First-principles data

Within r2SCAN with HSE06 band edges, a S vacancy (V(S)) in Ba2LaAg5S6 (C2/m, #12) (Wyckoff 4i, x = 0.41, y = 0, z = 0.26, growth conditions giving the defect its lowest formation energy) (remark: further charges may be stable; From another starting structure this defect rearranged the whole cell, so a lower form exists, its energies are upper limits, and its levels may be wrong) is found to have a formation energy with Fermi level at valence band top (charge +2) of 0.63 eV, a formation energy with Fermi level at valence band top (charge +1) of 1.64 eV and a formation energy with Fermi level at valence band top (charge 0) of 2.06 eV.
Within HSE06, migration of the N(O)–V(O) pair in monoclinic HfO2 (P21/c, #14) (q=+1) is found to have a migration barrier (along [1 -1 0]) of 2.40 eV and a top of the highest hop in which the guest moves of 2.34 eV.